{"compound": "Sr₃MgFe₂O₉", "space_group": "P3̄m1, No. 164", "system": "(0001) biaxial strain, ε = -4.5%", "method": "DFT-r2SCAN", "magnetic moment [μB/atom]": 0.00}
{"compound": "Eu₂O₃", "space_group": "P3̄m1, No. 164", "system": "in the Lu₂O₃ lattice", "method": "DFT-r2SCAN", "magnetic moment [μB/atom]": 2.40}